DFT results

With r2SCAN ΔSCF on r2SCAN+rVV10 geometries, we obtain for a surface Zn atom (bonded to 3 O, and to C of the adsorbate; 0.3 Å above the adsorbate-free surface's top heavy atom) beside the adsorbed product of the step InMe3 → InMe2* + Me* on bare (10-10) facet of hexagonal wurtzite ZnO (surface concentration Γ = 0.75 nm⁻²) (remark: its lab check passed, but had no case like this; the product may have lower forms) a Zn 2p3/2 BE shift from the substrate signal of -0.27 eV, a Zn 2p3/2 CLS in the initial-state approximation, relative to the substrate peak of -0.04 eV and a final-state component of the Zn 2p3/2 CLS (referenced to the substrate line) of -0.23 eV.